First-principles data

An In atom (bonded to 5 O; 3.51 Å from the defect) at an O vacancy holding two H (charge +2; as one H on metal and a hydroxyl; the missing O was bonded to 1 In, 1 Ga and 2 Zn; nearest metals Ga at 1.9 Å, Zn at 2.1 Å, Zn at 2.5 Å, In at 2.6 Å and Ga at 3.5 Å) in InGaZnO4 quenched into the amorphous state at 3 K ps⁻¹ was studied in HSE06 on r²SCAN geometries (remark: such values missed their lab check, which had only other elements; a learned potential made the glass; includes a lasting rearrangement of the glass), where its ¹¹⁵In quadrupole coupling C_Q (eQV_zz/h) equals 186 MHz.